Simulation summary

Q: What does DD-PBE0 on HSE06 geometries give for a carbon–gold defect pair (Cᵢ–Au_Si) in silicon-I (charge 0, spin 3/2, about Cs symmetry, nucleus: Si with 4 Si at 2.32 to 2.36 Å, 3.31 Å from the atom with the most spin, mean of 2 alike) (remark: a state with opposed spins is lower; the ground state is unsure)?
A: The net spin on the atom (in its Voronoi cell) is 0.053 electrons.